DFT results

| formula | space group | case | functional | remark | result |
|---|---|---|---|---|---|
| MnCo₃Ga₂(110) slab | Cmmm, No. 65 | Co termination above Ga, Co and Ga | r2SCAN meta-GGA | - | E_vac − EF 4.12 eV |
| Sr2IrO4 | I41/acd | dilute Si solute | r2SCAN meta-GGA | it replaces Ir; with a chemical potential of -0.06 eV for the replaced atom | solution energy relative to the elemental solute -5.79 eV |